r²SCAN run on MnTi3Se6 (space group R-3) finished: ħω_p = 1.87 eV, √⟨v_F²⟩ = 2.51 ×10⁵ m/s, ρ_0 × λ = 37.2 ×10⁻¹⁶ Ω m², minimum plasma energy ħω_p = 0.76 eV, Drude plasma energy (maximum over directions) = 2.23 eV, resistivity scaling figure of merit ρλ for the best axis = 26.8 ×10⁻¹⁶ Ω m²
r²SCAN run on LiB15 (space group Imma) finished: ħω_p = 0.82 eV, √⟨v_F²⟩ = 3.07 ×10⁵ m/s, ρ_0 × λ = 240 ×10⁻¹⁶ Ω m², minimum plasma energy ħω_p = 0.73 eV, Drude plasma energy (maximum over directions) = 0.87 eV, resistivity scaling figure of merit ρλ for the best axis = 213 ×10⁻¹⁶ Ω m²
r²SCAN+rVV10 run on InSnSb2 (space group R-3m) finished: ħω_p = 7.52 eV, √⟨v_F²⟩ = 10.5 ×10⁵ m/s, ρ_0 × λ = 9.87 ×10⁻¹⁶ Ω m²
r²SCAN run on Sc3Ru2RhSn3 (space group P-62m) finished: ħω_p = 3.17 eV, √⟨v_F²⟩ = 2.94 ×10⁵ m/s, ρ_0 × λ = 16.6 ×10⁻¹⁶ Ω m², minimum plasma energy ħω_p = 2.77 eV, Drude plasma energy (maximum over directions) = 3.84 eV, resistivity scaling figure of merit ρλ for the best axis = 11.1 ×10⁻¹⁶ Ω m²
r²SCAN run on CaLa3Rh (space group Pm-3m) finished: ħω_p = 2.99 eV, √⟨v_F²⟩ = 2.90 ×10⁵ m/s, ρ_0 × λ = 18.4 ×10⁻¹⁶ Ω m²
r²SCAN+rVV10 run on Sr2SnTeSe5 (space group Cmc21) finished: ħω_p = 2.91 eV, √⟨v_F²⟩ = 9.12 ×10⁵ m/s, ρ_0 × λ = 53.5 ×10⁻¹⁶ Ω m², minimum plasma energy ħω_p = 0.29 eV, Drude plasma energy (maximum over directions) = 5.02 eV, resistivity scaling figure of merit ρλ for the best axis = 18.1 ×10⁻¹⁶ Ω m²
r²SCAN run on ScNb5C3 (space group C2/m) finished: ħω_p = 2.82 eV, √⟨v_F²⟩ = 3.31 ×10⁵ m/s, ρ_0 × λ = 22.3 ×10⁻¹⁶ Ω m², minimum plasma energy ħω_p = 2.17 eV, Drude plasma energy (maximum over directions) = 3.11 eV, resistivity scaling figure of merit ρλ for the best axis = 18.7 ×10⁻¹⁶ Ω m²
r²SCAN run on Sc2RhSi (space group Amm2) finished: ħω_p = 3.21 eV, √⟨v_F²⟩ = 3.28 ×10⁵ m/s, ρ_0 × λ = 17.2 ×10⁻¹⁶ Ω m², minimum plasma energy ħω_p = 2.26 eV, Drude plasma energy (maximum over directions) = 4.27 eV, resistivity scaling figure of merit ρλ for the best axis = 11.8 ×10⁻¹⁶ Ω m²